Computed values

GeMg$_{2}$Ni (P6$_{3}$/mmc) by r²SCAN -> interband ε$_{2}$ averaged over 800–2500 nm 16
Ba$_{2}$Ge$_{2}$NNi$_{2}$ (C2/m) by r²SCAN -> interband ε$_{2}$ averaged over 800–2500 nm 28
SrLa2Rh (P63/mmc) by r²SCAN -> interband ε$_{2}$ averaged over 800–2500 nm 30
CoPt$_{2}$ (I4/mmm) by r²SCAN -> interband ε$_{2}$ averaged over 800–2500 nm 54